First-principles data

* ordered Mg0.75Zn0.25Se in R-3m: LAK CBM effective mass 0.29 m0
* ordered Ga0.2Al0.8N in I4/m: AK13 CBM effective mass 0.54 m0
* ordered Cd0.25Hg0.25Zn0.5Se in R3m: r2SCAN CBM effective mass 0.07 m0
* CuInGa4Te8 in P-42m: r2SCAN (remark: doubtful) CBM effective mass 0.12 m0
* HfPbSi2O8 in I-4m2: r2SCAN CBM effective mass 0.38 m0
* Sr3PbTe4 in P4/mmm: HSE06 CBM effective mass 0.17 m0
* ordered In0.6Ga0.4As0.2Sb0.8 in Imm2: HSE06 (remark: doubtful: the gap is so narrow that the bands may be inverted) CBM effective mass 0.02 m0
* BiAsSeTe2 in R-3m: HSE06 CBM effective mass 0.10 m0
* CsScSe2 (cesium scandium selenide) in R-3m: r2SCAN-L CBM effective mass 0.60 m0
* Cd2Mg3ZnTe6 (cadmium magnesium zinc telluride) in P1: TASK CBM effective mass 0.22 m0
* KICl in Cm: r2SCAN (remark: doubtful) CBM effective mass 1.16 m0
* Ge2BiGaSe5 in Cm: TASK CBM effective mass 0.38 m0
* InAgS2O8 in C2/m: r2SCAN CBM effective mass 0.49 m0
* SrTl2O2 (strontium thallium oxide) in R-3m: rev-vdW-DF2 CBM effective mass 0.24 m0
* ScSbSeTe2 in C2/m: rVV10 CBM effective mass 0.62 m0
* WMoAgLaO8 in I-4: PBEsol (remark: doubtful) CBM effective mass 1.89 m0
* Rb4CdP2 (rubidium cadmium phosphide) in R-3m: optB88-vdW CBM effective mass 0.25 m0
* LiLaOSe in P4/nmm: vdW-DF-C09 CBM effective mass 0.50 m0
* NaLaTe2 in R-3m: PBEsol+D3(BJ) CBM effective mass 0.40 m0
* LiRbSeO4 in F-43m: PBEsol CBM effective mass 0.68 m0
* Zr3Pt4As4 (zirconium platinum arsenide) in I-42m: PBEsol CBM effective mass 0.13 m0
* HgZn6S6Se in R3m: PBEsol CBM effective mass 0.14 m0
* In2S2Se in Cc: r2SCAN CBM effective mass 0.21 m0
* LiRbGeF6 in P312: PBEsol CBM effective mass 0.70 m0